First-principles data

| formula | space group | case | functional | remark | result |
|---|---|---|---|---|---|
| AgSnP | R3m | - | HSE06 | - | crystal density 5.213 g cm⁻³; avg. NN distance rNN 2.459 angstrom; a-axis lattice constant 3.883 angstrom; cell length c 18.85 angstrom; average Sn-site bond length (4 nearest neighbors) 2.574 angstrom |
| HfTiV₄ | F-43m | - | LDA | - | volume 15 Å³ per atom |
| YScCSe | P6₃mc | - | PBEsol | - | lowest optical phonon frequency at Γ (imaginary shown as negative) 83.42 cm-1 |
| CeIrSi3 | I4mm | - | PBEsol | - | formation energy -0.9 eV atom⁻¹ |
| MoN (molybdenum mononitride) | P6₃/mmc | +1% uniaxial strain along [0001] | r²SCAN+D3(BJ) | - | density of states within about 0.2 eV of the Fermi energy 0.348 states/eV per atom; strain energy 2.014 meV atom⁻¹; uniaxial stress (tension positive) 6.610 GPa |
| MoPt₃ | Pmmm | - | PBEsol+DMFT | - | largest long-lived d-shell local moment in the paramagnetic state 0.155 Bohr magnetons; largest instantaneous d-electron local moment 1.785 Bohr magnetons; quasiparticle mass enhancement 1.069 |
| PbZnS₂ | Pmn2₁ | - | r2SCAN | without LO-TO splitting | highest Γ-point phonon frequency 335 cm-1 |
| MgBi2O6 | P42/mnm | -1% biaxial strain in the (001) plane | r²SCAN+SOC | - | volume 13 Å³ per atom |
| CdZnTe₂ | Pmm2 | -1% biaxial strain in the (001) plane | bond-order (force field) | without LO-TO splitting | highest Γ-point phonon frequency 238 cm-1 |
| BaZnO₂ (barium zincate) | Cmcm | +2% biaxial strain in the (010) plane | HSE06 | - | calculated electronic band gap 3.7 eV |
| LiNbS₃ | R3c | - | MS-B86bl | - | hole effective mass (harmonic mean over directions) 0.836 m_e |
| ScNi₂In | Immm | - | HSE06 | - | density of states within about 0.4 eV of the Fermi energy 0.469 states/eV per atom |
| Al₂PSb | R3m | on the lattice of Ga2PSb | revTPSS | - | calculated electronic band gap 0.5 eV |
| Nb2Co2GaBi | I-42d | - | PET-OMat-S (machine-learned potential) | - | incompressibility 146 GPa |
| RbBC | P6₃/mmc | - | LAK | - | formation energy 0.4 eV atom⁻¹ |
| NaYOsH₆ | F-43m | at 12 GPa | r2SCAN | without LO-TO splitting | highest Γ-point phonon frequency 2061 cm-1 |